TaMoN (P4/nmm), Mn_Ta, 1 in every 8 substituted | r2SCAN meta-GGA | substitution energy: 1.5 eV
Nb5Ru3 (P4/mmm), (110) surface plane, 4.5 Å thick layer | HSE06 hybrid DFT | workfunction: 4.3 eV
Ti8MoWRh6 (I4/mmm) | r2SCAN meta-GGA | volume: 15 Å³ per atom
Y2CI2, Hf_Y in a sheet, 1 in every 14 substituted | HSE06 hybrid DFT (remark: doubtful) | workfunction: 4.3 eV
MoNiAu2 (P4mm), Ag_Au (next to 8 Au and 4 Mo), 1 in every 16 substituted | rev-vdW-DF2 (remark: doubtful: the cells may differ in a second way, such as a distortion that only some of them made, so their differences needn't come from the stated change) | DOS within ~0.4 eV of E_F: 0.653 states/eV per atom
Cd2SnSe2S2 (P1) | DFT-LDA (remark: doubtful: it includes the strain energy of another functional's geometry) | mixing enthalpy with respect to I-4 Cd2SnSe4 and I-4 Cd2SnS4: 0.545 meV/atom
pyrite-type PdN2, Cu_Pd, 1 in every 16 substituted | HSE06 hybrid DFT (remark: doubtful: it includes the strain energy of another functional's geometry) | substitution energy: 0.4 eV
6R-TaSe2 (R3m), Re substituting for Ta (site 2 of 2), 1 in 8 | r²SCAN+rVV10 | DOS within ~0.4 eV of E_F: 0.344 states/eV per atom